formula; symmetry; system; expt.; theory; remark; bulk modulus B [GPa]
zinc-blende SiGe; No. 216; -; -; r2SCAN meta-GGA; -; 84
intermetallic SrMg2Bi2; No. 164; -; -; DFT (PBEsol); -; 36
MoSiC2; No. 186; -; -; SevenNet-l3i5 (machine-learned potential); -; 272
Ti4SiAl3; No. 65; -; -; PET-OMAD-S (machine-learned potential); -; 117
Hf2ZrSe6 (hafnium zirconium selenide); No. 164; -; -; PBE+D3(BJ); -; 36
indium phosphide (InP); No. 186; at the lattice parameters of InAs; unstrained InP (F-43m): bulk modulus 72.47 GPa; WC; -; 35
Be5Zr; P6/mmm; -; -; PET-OMAD-S (machine-learned potential); -; 113
cubic boron antimonide; -; -; -; MACE-MPA-0 (machine-learned potential); -; 139
NbMoTi2Si4 (niobium molybdenum titanium silicide); No. 25; -; -; PET-MAD-S 1.6 (machine-learned potential); doubtful: it relaxed to a cell whose proportions differ from the given one's by over 8%; 152
intermetallic RuPtNi2Al4; No. 166; -; -; SevenNet-0 (machine-learned potential); -; 178
sudburyite (palladium antimonide); No. 194; initialized in the P63/mmc phase; -; DFT (PBE); -; 105
HfRuNiSi2 (hafnium ruthenium nickel silicide); No. 119; -; -; PET-OMat-S (machine-learned potential); -; 186
Al5P2As3; No. 160; -; -; GFN1-xTB (tight binding); -; 69
Ba2HfCrO6 (barium hafnium chromium oxide); No. 123; -; -; SevenNet-l3i5 (machine-learned potential); -; 154
rock-salt InN; Fm-3m; on the lattice of ScN; unstrained InN (rocksalt, Fm-3m): bulk modulus 170 GPa; DFT-LDA; -; 340
Hg2Zn3S2Se3; No. 160; -; -; Stillinger-Weber (force field); -; 68